Calculated properties

[DFT-PBEsol] Li3Au in Fm-3m, (110) surface, 13.2 Å film: vacuum work function = 3.17 eV